DFT (LDA) gives the (110) surface of ZnO (F-43m) (6.4 Å film) an IP of 6.28 eV. When ZnO (P63mc) is measured, the ionisation energy is 7.92 eV. DFT (LDA) gives an isolated sheet of trigonal MoSeTe (P3m1) (1L) (remark: doubtful) an IP of 5.75 eV. PBE+D3(BJ) predicts that an isolated sheet of monoclinic HfSSe (P2/m) (2-layer-thick film) has an IP of 5.71 eV. DFT-PBEsol predicts that rhombohedral HgCdSSe(11-20) surface (R3m) (6.4 Å thick) has an IP of 5.56 eV.